PET-OMat-S (machine-learned potential) predicts that ZnMg2As2 [P-4m2, No. 115] has an elastic constant C44 of 39.19 GPa and a highest zone-centre vibration of the computed cell of 225.8 cm⁻¹. MACE-MPA-0 (machine-learned potential) gives PbSnP2 [P2/c, No. 13] (2/2 superlattice) a volume of 27 Å³/atom.